## CoPdAs (P4/nmm)
r2SCAN results
density of states within about 0.2 eV of the Fermi level: 0.198 states/eV per atom

## rutile vanadium dioxide
rMGGAC results
remark: doubtful: the run may have ended in a false, metastable or unconverged electronic or spin state
density of states within about 0.2 eV of the Fermi level: 0.472 states/eV per atom

## W4Al3 (I4/mmm)
WC results
density of states within about 0.2 eV of the Fermi level: 0.482 states/eV per atom

## VRh (#51), using the NbRh cell parameters
LDA results
density of states within about 0.2 eV of the Fermi level: 1.724 states/eV per atom
mean Fermi velocity: 2.433 10⁵ m/s
largest spin moment on one atom: 0.003 μB

## IrGe (Pnma)
vdW-DF2 results
density of states within about 0.2 eV of the Fermi level: 0.490 states/eV per atom

## Sn<sub>4</sub>HgSeTe<sub>4</sub> (#107)
HSE06 results
density of states within about 0.2 eV of the Fermi level: 0.220 states/eV per atom

## MoFeIr2 (P4/mmm)
LDA results
density of states within about 0.2 eV of the Fermi level: 0.756 states/eV per atom
mean Fermi velocity: 4.114 10⁵ m/s

## CeRuCo (#74)
PBEsol results
density of states within about 0.2 eV of the Fermi level: 1.493 states/eV per atom
spin polarisation near the Fermi level: -30.63 %
largest spin moment on one atom: 0.784 μB

## Li7Cu (Cmmm), +1.5% shear strain between [010] and [100]
r2SCAN results
density of states within about 0.2 eV of the Fermi level: 0.348 states/eV per atom
energy relative to the unstrained cell: 0.072 meV/atom
shear stress: 0.134 GPa

## Nb<sub>2</sub>Mo<sub>5</sub> (#12), -3% equibiaxial strain in (001)
HISS results
density of states within about 0.2 eV of the Fermi level: 0.384 states/eV per atom
energy relative to the unstrained cell: 47.94 meV/atom
mean in-plane stress, positive in tension: -16.43 GPa

## NiAs-type chromium(II) sulfide (#194), using the NbS cell parameters
LDA results
density of states within about 0.2 eV of the Fermi level: 1.211 states/eV per atom
mean Fermi velocity: 2.227 10⁵ m/s
spin polarisation near the Fermi level: 26.10 %
largest spin moment on one atom: 2.357 μB
observed: unstrained CrS (monoclinic, C2/c): ordered moment = 3.4 μB (for Cr, neutron diffraction)

## CoPt<sub>5</sub> (#12), pressurized to 16 GPa
HSE06 results
density of states within about 0.2 eV of the Fermi level: 0.564 states/eV per atom
spin polarisation near the Fermi level: -5.53 %
largest spin moment on one atom: 2.443 μB

## Ta<sub>5</sub>W<sub>2</sub> (#166)
r²SCAN+SOC results
density of states within about 0.2 eV of the Fermi level: 0.928 states/eV per atom

## Nb<sub>2</sub>Co<sub>7</sub> (#12), +1.6% equibiaxial strain in (100), other strain components zero
PBEsol results
density of states within about 0.2 eV of the Fermi level: 1.463 states/eV per atom
spin polarisation near the Fermi level: -50.48 %
largest spin moment on one atom: 1.027 μB
mean in-plane stress, positive in tension: 7.360 GPa

## Ir<sub>2</sub>CoNiAl<sub>4</sub> (#99)
PBEsol results
density of states within about 0.2 eV of the Fermi level: 0.354 states/eV per atom
spin polarisation near the Fermi level: 18.57 %
largest spin moment on one atom: 0.473 μB

## RhCo<sub>2</sub>Ni (#25), +1.5% equibiaxial strain in (001), other strain components zero
LDA results
density of states within about 0.2 eV of the Fermi level: 1.136 states/eV per atom
mean Fermi velocity: 2.648 10⁵ m/s
spin polarisation near the Fermi level: -32.94 %
largest spin moment on one atom: 1.664 μB

## Sc<sub>3</sub>Co<sub>4</sub>Hg (#166), using the Sc<sub>3</sub>Co<sub>4</sub>Zn cell parameters
MS1 results
density of states within about 0.2 eV of the Fermi level: 0.495 states/eV per atom

## SrCu<sub>2</sub>Ga<sub>2</sub> (#129)
PBEsol results
density of states within about 0.2 eV of the Fermi level: 0.461 states/eV per atom

## SrTiH<sub>4</sub> (#166), pressurized to 6 GPa
r²SCAN+SOC results
density of states within about 0.2 eV of the Fermi level: 0.302 states/eV per atom

## Mo<sub>2</sub>V<sub>2</sub>C<sub>3</sub> (#160), pressurized to 4 GPa
r2SCAN results
density of states within about 0.2 eV of the Fermi level: 0.567 states/eV per atom

## Tl<sub>2</sub>Bi<sub>2</sub>Se<sub>5</sub> (#164)
rev-vdW-DF2 results
density of states within about 0.2 eV of the Fermi level: 0.361 states/eV per atom

## MoTiSnS<sub>6</sub> (#156)
LAK results
density of states within about 0.2 eV of the Fermi level: 0.211 states/eV per atom

## SrCoPdO<sub>6</sub> (#149)
PBEsol results
density of states within about 0.2 eV of the Fermi level: 0.554 states/eV per atom
spin polarisation near the Fermi level: -57.17 %
largest spin moment on one atom: 1.173 μB

## Hf<sub>2</sub>FeIr<sub>3</sub> (#65), under uniaxial strain of +1.5% in the [001] direction, other dimensions fixed
HSE06 results
density of states within about 0.2 eV of the Fermi level: 0.338 states/eV per atom
spin polarisation near the Fermi level: -29.56 %
largest spin moment on one atom: 3.167 μB